Calculated properties

1. (2×2)-O/Ru(0001) (0.25 ML, hcp hollow), C atom (bonded to 3 H and Pt; C-Pt 2.14 Å) of intact adsorbed Pt(MeCp)Me3, coverage 0.99 per nm²: RPBE ΔSCF on r2SCAN+rVV10 geometries (remark: its lab check passed, but had no case like this; partly dissociated, with a bond stretched by over 18%) core-level C 1s binding energy (from the Fermi level, calibrated to one measured line) 283.33 eV
2. sapphire (alumina), gold-for-aluminum substitution, charge 0, spin 1, about C3 symmetry, nucleus: Al with 6 O at 1.82 to 1.99 Å, 3.25 Å from the atom with the most spin, mean of 3 alike: PBEsol on HSE06 geometries quadrupole coupling eQVzz/h of ²⁷Al -3.30 MHz, net spin on the atom (in its Voronoi cell) 0.001 electrons
3. ferroelectric Pca2_1 Hf0.5Zr0.5O2(001) film sandwiched between O-terminated IrO2(100) electrodes under short-circuit conditions, 8 cation planes thick, ordered alloy, rutile IrO2 strained to fit the film, abrupt single-domain model, polarization counted from cubic fluorite, with 1 O added for each outermost cation at its top interface, polarized away from the top interface: RPBE on r2SCAN+rVV10 geometries (remark: not checked against measurements; the film became distorted at an interface; the reference film became distorted at an interface) shift of the top interface's electron barrier from the stoichiometric interface's 0.26 eV
4. monoclinic ZrO2 (space group P21/c), Nb on Zr's site next to Sr on Zr's site, charge -2, spin 1/2, about C1 symmetry, nucleus: O with 3 Zr at 2.07 to 2.34 Å and 1 Nb at 2.29 Å, 2.29 Å from the atom with the most spin: DD-PBE0 on HSE06 geometries isotropic ¹⁷O hyperfine coupling a -0.71 MHz, axial ¹⁷O hyperfine coupling b (A∥ = a + 2b) -2.92 MHz, net spin on the atom (in its Voronoi cell) 0.028 electrons
5. the reaction C6H6* → cyclo[CCHCHCHCHCH]* + H* on Si-terminated Mo5Si3(110): harmonic transition-state theory on r2SCAN+rVV10//rev-vdW-DF2 (remark: the same calculation in rev-vdW-DF2 missed its lab check on barriers) log10 of the forward rate constant in s⁻¹ (200 °C) 6.9, log10 of the forward rate constant in s⁻¹ (300 °C) 8.2, log10 of the forward rate constant in s⁻¹ (400 °C) 9.2, log10 of the backward rate constant in s⁻¹ (300 °C, per site at unit coverages) 3.8, log10 of the reaction probability per collision from the gas (300 °C) -3.8
6. a-InGaZnO (In:Ga:Zn = 2:3:1), O atom (bonded to 1 In and 2 Ga; 2.97 Å from the defect) at an O vacancy (charge +2; the missing O was bonded to 1 In and 2 Ga; nearest metals Ga at 2.4 Å, In at 2.5 Å, Ga at 3.4 Å, In at 3.4 Å and Ga at 3.4 Å): DFT (r2SCAN) (remark: not checked against measurements; a learned potential made the glass; includes a lasting rearrangement of the glass; without the cell's charged background, about 0.2 eV higher per unit of positive charge; with the core hole its sign may differ) initial-state O 1s binding-energy shift (relative to its element's mean in the defect-free film) 0.04 eV, initial-state O 1s binding-energy shift (relative to the same atom without the defect) 0.19 eV
7. Sc-doped polar orthorhombic HfO2 (Pca2₁) with Sc on 6.25% of cation sites and charge-compensating vacancies on 1.56% of O sites, (001) film at 0% biaxial strain, one quasi-random Hf30Sc2O63 cell, uniform polarization reversal with oxygen crossing the cation planes, through Pbcm: r2SCAN+rVV10 volume per cation site (at the transition state) 32.47 Å³, calculated band gap (at the transition state) 3.84 eV
8. H diffusion along the Σ11 symmetric tilt grain boundary of fcc Ir with boundary plane (113) and tilt axis [1-10]: DFT-PBEsol (remark: the same calculation in r2SCAN missed its lab check) activation energy including any defect formation (along [1-10]) 0.23 eV, activation energy including any defect formation (along [33-2]) 0.63 eV, activation energy in the easiest direction minus the bulk's -0.19 eV, activation energy in the easiest direction minus the bulk's, plus the segregation energy -0.57 eV
9. ordered Hf0.5Zr0.5O2 (space group Pc, No. 7), defect pair of an aluminum-for-zirconium substitution and a tungsten-for-hafnium substitution, polar orthorhombic phase, Hf and Zr in alternate (001) planes, charge -2, spin 3/2, about C1 symmetry, nucleus: W with 6 O at 2.08 to 2.24 Å, part of the defect and with the most spin: hybrid DFT (HSE06) (remark: transition-metal guests' couplings missed their lab check; much of the isotropic part may be the PAW potential's error; the PAW potential made test molecules' isotropic parts too large; the orbital term is left out, and may be large; the isotropic part lacks core polarization; in a test radical the isotropic part was over 25% off the all-electron value) principal ¹⁸³W hyperfine value (smallest in size) -139 MHz, principal ¹⁸³W hyperfine value (middle in size) -144 MHz, principal ¹⁸³W hyperfine value (largest in size) -149 MHz
10. Si0.5Ge0.5(100), with OH on each dimer's Si and H on its Ge, on alternate sides of the row, Si atom (in H2ISi; bonded to 2 H and I, and to Ge of the surface) of reacted SiH2I2 (split into H2ISi (on Ge) and I (on Si)), coverage 0.82 per nm²: HSE06 ΔSCF on r2SCAN+rVV10 geometries (remark: not checked against measurements; one random arrangement of the alloy; other products may be lower) core-level Si 2p3/2 binding-energy shift (relative to Si bonded to 2 H and 2 I in gaseous SiH2I2) -2.77 eV
11. a-InGaZnO (In:Ga:Zn = 3:1:1), In atom (bonded to 5 O; to 6 O without the defect; 2.37 Å from the defect) at an O vacancy (charge +2; the missing O was bonded to 3 In and 1 Zn; nearest metals In at 2.2 Å, In at 2.4 Å, Zn at 2.7 Å, In at 2.7 Å and Zn at 2.9 Å): DFT (r2SCAN) (remark: not checked against measurements; a learned potential made the glass; without the cell's charged background, about 0.2 eV higher per unit of positive charge; with the core hole its sign may differ) initial-state In 1s binding-energy shift (relative to its element's mean in the defect-free film) 0.42 eV, initial-state In 1s binding-energy shift (relative to the same atom without the defect) 0.38 eV
12. β-silicon nitride, cadmium-for-silicon substitution, charge -1, spin 1/2, about Cs symmetry, nucleus: Si with 4 N at 1.64 to 1.77 Å, 3.61 Å from the atom with the most spin, mean of 2 alike: r2SCAN on HSE06 geometries net spin on the atom (in its Voronoi cell) 0.001 electrons
13. CuI + N2O → CuOI + N2 (O transfer, gas phase): ωB97X-D3(BJ) (remark: spin-contaminated) activation entropy at 298 K and 1 bar (from separated reactants, singlet path) -120.8 J/(mol K), zero-point contribution to the activation enthalpy (from separated reactants, singlet path) -7.2 kJ/mol
14. bare C54-TiSi2(001), surface Si atom (bonded to H, Si and 4 Ti, and to Al of the adsorbate; 0.1 Å above the adsorbate-free surface's top heavy atom) beside reacted AlHMe2 (split into C2H6Al (on Si and Ti) and H (on Si and Ti)), coverage 0.64 per nm²: r2SCAN on r2SCAN+rVV10 geometries (remark: the thin slab distorts; the surface is metastable, as it has a lower form; other products may be lower) Bader charge of Si (ground state) -0.44 e, Bader charge of Si (with the core hole, counting its charge) -0.99 e
15. GaAs (gallium arsenide), defect pair of a silicon-for-arsenic substitution and an arsenic-site vacancy, charge -1, spin 1/2, about C1 symmetry, nucleus: Ga with 4 As at 2.45 to 2.46 Å, 4.13 Å from the atom with the most spin: r2SCAN on HSE06 geometries (remark: this charge is never the stable one) net spin on the atom (in its Voronoi cell) 0.028 electrons
16. gas-phase ligand-exchange TS for ReF6 + Zn(C2H5)2 → Re(C2H5)F5 + Zn(C2H5)F, doublet path: ωB97X-D3(BJ) Re-F distance (breaking bond) 1.85 Å, Re-F Mayer bond order (breaking bond) 0.98, Zn-C distance (breaking bond) 1.99 Å, Zn-C Mayer bond order (breaking bond) 0.82, Re-C distance (forming bond) 3.09 Å, Re-C Mayer bond order (forming bond) 0.22
17. H-saturated diamond(111), neutral As atom on C's site, 0.88 nm² cell: r2SCAN+rVV10 (remark: a carrier lies partly on the slab's underside; its electronic state is in doubt) mean length of the As atom's bonds to the host (in the second atomic layer) 1.81 Å, mean length of the As atom's bonds to the host (in the third atomic layer) 1.78 Å, mean length of the As atom's bonds to the host (in the fourth atomic layer) 1.76 Å, mean length of the As atom's bonds to the host (in the eighth atomic layer) 1.76 Å
18. V_O near the interfaces of SiO2 on polar-terminated Al0.25Ga0.75N, 5.9 Å into the amorphous SiO2 from interface 1, the metal face, (0001), of Al0.25Ga0.75N against SiO2, total charge 0, reaction: among the atoms of Si-Si + H2, a step that breaks H-H and forms Si-H and Si-H: HISS (remark: one path at one site in one model; may include a change elsewhere in the stack; the reactants have a lower arrangement; not checked against measurements) reaction energy (final less initial state) -3.28 eV
19. As2Se3 in non-crystalline form, one NH3 molecule, at one cell's lowest site, centred 2.2 Å from the nearest atom of the undisturbed glass, closest contact N to As 2.38 Å, at rest: r2SCAN+rVV10 (remark: a learned potential made the glass; counted from a lower form of the glass) harmonic wavenumber of the guest with the glass held still (7th highest mode) 520 cm-1, harmonic wavenumber of the guest with the glass held still (8th highest mode) 480 cm-1, harmonic wavenumber of the guest with the glass held still (9th highest mode) 220 cm-1, harmonic wavenumber of the guest with the glass held still (10th highest mode) 200 cm-1, harmonic wavenumber of the guest with the glass held still (11th highest mode) 150 cm-1, harmonic wavenumber of the guest with the glass held still (12th highest mode) 120 cm-1
20. dissociation of Rh(acac)(CO)2* into Rh(CO)2* and acac* on Rh(111) holding 11.4 Al adatoms per nm², 1.57 nm² cell, acac: acetylacetonate: rev-vdW-DF2 (remark: the layer has a lower arrangement that the search missed; the barrier may be far too high, as the path may not begin at the reactant's lowest pose; the surface itself rearranges; the layer rearranges into a higher form than its reference, and a lower one may exist; the search may have missed a lower arrangement of the layer) Rh-O distance in the transition state (breaking bond) 2.84 Å, magnitude of the transition state's imaginary frequency (rigid slab) 33 cm-1, net Bader charge on the adsorbate in the transition state -3.77 e, zero-point correction to the forward barrier -0.02 eV
21. the product complex of the gas-phase ligand exchange TiF4 + In(CH3)3 → Ti(CH3)F3 + In(CH3)2F, singlet: ωB97X-D3(BJ) In-F distance (bond that the reaction forms) 2.17 Å, In-F Mayer bond order (bond that the reaction forms) 0.29
22. gas-phase ion-pair formation e⁻ + CoCp(CO)(NMe3) → CoCp(CO)⁻ + NMe3⁺ + e⁻: ωB97M-V//ωB97X-D3(BJ) (remark: not checked against measurements; a ground state's spin is unsure; spin-contaminated) thermochemical threshold energy at 0 K 7.56 eV
23. a-InGaZnO (In:Ga:Zn = 2:1:3), In atom (bonded to 6 O at 2.08 to 2.50 Å), defect-free, quenched sample 6: DFT (r2SCAN) (remark: such values missed their lab check, which had only other elements; a learned potential made the glass) quadrupole coupling C_Q of ¹¹⁵In 162 MHz, field-gradient asymmetry η 0.72
24. BN (space group F-43m), interstitial K: DFT (r2SCAN) Bader charge of the K atom (defect charge +1) 0.35 e
25. OH/H-terminated Si(100)-(2×1) (one of each per dimer, all OH on the same side of the dimer row), Cl atom (bonded to Si of the surface) of reacted SnCl4 (split into Cl3Sn (on Si) and Cl (on Si)), coverage 0.85 per nm²: r2SCAN ΔSCF on r2SCAN+rVV10 geometries (remark: not checked against measurements; the surface is metastable, as it has a lower form; other products may be lower) core-level Cl 2p3/2 binding-energy shift (relative to Cl bonded to Sn in gaseous SnCl4) -2.55 eV, initial-state part of the Cl 2p3/2 shift (relative to Cl bonded to Sn in gaseous SnCl4) -0.96 eV, final-state (screening) part of the Cl 2p3/2 shift (relative to Cl bonded to Sn in gaseous SnCl4) -1.59 eV
26. reduced-density amorphous InGaZnO4 (ρ = 5.24 g cm⁻³), O atom (of a hydroxyl; neighbours Zn at 2.03 Å (which has 4 O), Zn at 2.08 Å (4 O), Zn at 2.10 Å (4 O); H at 0.966 Å; 0.97 Å from the defect) at interstitial H (charge +1; as a hydroxyl; nearest metals Zn at 2.7 Å, Zn at 2.7 Å, Zn at 2.7 Å, Zn at 3.5 Å and In at 3.8 Å), 1 eV broadening, energy scale calibrated to ZnO's measured peak: r2SCAN with half a core hole (remark: not checked against measurements; a learned potential made the glass) peak cross-section of the O K-edge absorption (1st of 2 peaks) 1.72 Mb, peak cross-section of the O K-edge absorption (2nd of 2 peaks) 0.65 Mb
27. Ti-doped m-Hf0.5Zr0.5O2 (P21/c), 12.5 cat% Ti, clamped to the polar phase's (111) plane at 0% biaxial strain, in its own lowest orientation, one quasi-random Hf14Zr14Ti4O64 cell: DFT (r2SCAN) (remark: not checked against measurements; the monoclinic phase is strongly distorted) energy relative to the polar Pca21 film 3.3 meV per formula unit
28. amorphous Al2O3 on amorphous In3GaZn2O8, O atom (bonded to 1 H at 0.97 Å and 3 Al at 1.91 to 1.99 Å; bonded to the added H; 4.6 Å into the amorphous Al2O3 from the interface) at interstitial H (charge +1; 3.6 Å into the amorphous Al2O3 from the interface) in a stack: HSE06 ΔSCF (remark: atoms' shifts narrowly missed their lab check; one small model of the interface; includes a wider rearrangement of the stack) core-level O 1s binding-energy shift (relative to the same atom without the defect) 3.36 eV
29. (110) face of bare tungsten, ordered monolayer of the thiol C18H38S (R-SH → RS* + ½ H2, R = octadecyl), 3.54 molecules per nm², 1 per cell: BEEF-vdW on rev-vdW-DF2 geometries (remark: not checked against measurements) reaction energy per molecule (from the uncoated surface and the gas, negative if favourable) -3.28 eV, work function of the uncoated surface 5.06 eV
30. amorphous In-Ga-Zn oxide (In:Ga:Zn = 4:1:1), O atom (bonded to 4 In; 3.57 Å from the defect) at an O vacancy (charge 0; the missing O was bonded to 3 In; nearest metals In at 1.5 Å, In at 2.3 Å, In at 2.8 Å, In at 3.8 Å and In at 3.9 Å): DFT (r2SCAN) (remark: not checked against measurements; a learned potential made the glass; includes a lasting rearrangement of the glass; with the core hole its sign may differ) initial-state O 1s binding-energy shift (relative to its element's mean in the defect-free film) 0.06 eV, initial-state O 1s binding-energy shift (relative to the same atom without the defect) 0.32 eV
31. NbSi2 (space group P6222), V migration by the interstitial mechanism: DFT (r2SCAN) Bader charge of V (in the lowest state) 0.16 e, magnetic moment of V (in the lowest state) 0 μB, relaxation volume (in the lowest state) 19.5 Å³, shortest V-Si distance (in the lowest state) 2.19 Å, shortest V-Nb distance (in the lowest state) 2.55 Å
32. electron-impact ion-pair formation from the gas-phase NbF5–pyridine adduct, giving NbF4(py)⁺ and the F⁻ anion with the electron scattered, py: pyridine: ωB97M-V//ωB97X-D3(BJ) (remark: not checked against measurements) thermochemical threshold energy at 0 K 8.85 eV